| crystal | space group | functional | remark | ΔE_mix vs. P4mm RbKNa₂Se₂ and P4mm RbKNa₂S₂ [meV per atom] |
|---|---|---|---|---|
| RbKNa₂SeS | No. 44 | ωB97X | doubtful: it includes the strain energy of another functional's geometry | 4.603 |